With rev-vdW-DF2, we obtain for a NbRu₃Ge₂(110) slab (space group P4/mmm) (thickness t = 10.6 Å) a N(E) within ~0.2 eV of E_F of 0.470 states/eV per atom.

Calculations on a TiTa₂W₂Mo₄(100) slab (space group C2/m) (thickness t = 12.8 Å) with r²SCAN+SOC yield a N(E) within ~0.2 eV of E_F of 0.708 states/eV per atom.

Calculations on a thin film exposing the (101) face of V₈Pt (approx. thickness: 11 Å, orientation: {310} (parent cubic basis)) with vdW-DF2 yield a N(E) within ~0.2 eV of E_F of 1.132 states/eV per atom.

With HSE06, we obtain for a TaRu₃Al₂(110) slab (space group P4/mmm) (thickness t = 8.7 Å) (remark: doubtful) a N(E) within ~0.2 eV of E_F of 0.433 states/eV per atom.

Calculations on a Mg₄Au₂Sn(0001) slab (space group R3̄m) (thickness t = 7.7 Å) with r2SCAN yield a N(E) within ~0.2 eV of E_F of 0.266 states/eV per atom.

With HISS, we obtain for a CrRh(110) slab (space group P4/mmm) (thickness t = 5.5 Å) a N(E) within ~0.2 eV of E_F of 0.434 states/eV per atom, a spin polarization near the Fermi level of 57.33 % and a highest spin moment of any atom of 3.952 μB.

With HSE06, we obtain for a ScHf₂Zr₄(112̄0) slab (space group R3̄m) (thickness t = 6.4 Å) a N(E) within ~0.2 eV of E_F of 0.621 states/eV per atom.

Calculations on a Mg₆AuGa(100) slab (space group I4/mmm) (thickness t = 12.3 Å) with HSE06 yield a N(E) within ~0.2 eV of E_F of 0.304 states/eV per atom.

Calculations on a thin film exposing the (110) face of SrCa₂Al (≈8-Å-thick layer with the outermost Ca substituted by Sc, indices in the ordered crystal's lattice basis) with HSE06 yield a N(E) within ~0.2 eV of E_F of 0.811 states/eV per atom.

With HSE06, we obtain for a two-dimensional (2D) nanosheet of PdNb₂S₂Se₄ (space group C2/m) (number of layers: 1) a N(E) within ~0.2 eV of E_F of 0.133 states/eV per atom.

Calculations on a SrLaIr₂Ga₂(112̄0) slab (space group P3̄m1) (thickness t = 8.6 Å) with r²SCAN+rVV10+SOC yield a N(E) within ~0.2 eV of E_F of 0.572 states/eV per atom.

Calculations on the (110) surface of TaIr (space group P4/mmm) (6.0 Å film) with PBEsol yield a N(E) within ~0.2 eV of E_F of 1.129 states/eV per atom.

Calculations on TaMo (space group I4/mmm) with HSE06 yield a N(E) within ~0.2 eV of E_F of 0.512 states/eV per atom.

With PBEsol, we obtain for a Hf₃Pt₂PdZnIn₂(010) slab (space group Amm2) (thickness t = 12.9 Å) a N(E) within ~0.2 eV of E_F of 0.696 states/eV per atom.

Calculations on a CoCuIn₃(112̄0) slab (space group P3m1) (thickness t = 6.6 Å) with LDA (remark: doubtful) yield a N(E) within ~0.2 eV of E_F of 0.635 states/eV per atom.

With LDA, we obtain for a thin film exposing the (0001) face of Cu₃Sn (around 8 angstroms thick, outermost tin swapped out for aluminum) a N(E) within ~0.2 eV of E_F of 0.468 states/eV per atom.

Calculations on a Ti₂RuCoSi₂(100) slab (space group Pmn2₁) (thickness t = 3.8 Å) with HSEsol yield a N(E) within ~0.2 eV of E_F of 0.552 states/eV per atom.

Calculations on the (100) surface of ScMnSi (space group P4/nmm) (9.4 Å film) with HSE06 yield a N(E) within ~0.2 eV of E_F of 0.300 states/eV per atom, a spin polarization near the Fermi level of 3.25 % and a highest spin moment of any atom of 3.696 μB.

Calculations on a Pt₂In₃(101̄0) slab (space group P3̄m1) (thickness t = 11.8 Å) with r2SCAN yield a N(E) within ~0.2 eV of E_F of 0.353 states/eV per atom.

With rVV10, we obtain for a sheet of Lu2PbCl2 (space group R-3m) (3 layers) a N(E) within ~0.2 eV of E_F of 0.241 states/eV per atom.

With r²SCAN+D3(BJ), we obtain for Zr₂NbAg (space group P4/mmm) a N(E) within ~0.2 eV of E_F of 0.987 states/eV per atom and a Fermi velocity averaged over the Fermi surface of 3.530 10⁵ m/s.

With r2SCAN, we obtain for the (10-10) surface of Pt2AuSn6 (space group P-31m) (11.5 Å film) a N(E) within ~0.2 eV of E_F of 0.480 states/eV per atom.

With HISS+SOC, we obtain for a Ta₃W₂Ru(101) slab (space group P4/mmm) (thickness t = 12.1 Å) a N(E) within ~0.2 eV of E_F of 0.424 states/eV per atom.

Calculations on Ta₂MoGe₂Si₄ (space group C2) with HSE06 yield a N(E) within ~0.2 eV of E_F of 0.220 states/eV per atom.